DFT results

At the SOGGA level, a neutral Se vacancy (site 2 of 2) in a sheet of Mo4S5Se2Te (36-atom cell) (remark: doubtful) shows an electron affinity of 4.3 eV.

At the DFT (r2SCAN) level, a 2D slab of ordered MoS0.5SeTe0.5 (remark: doubtful) shows an electron affinity of 3.6 eV.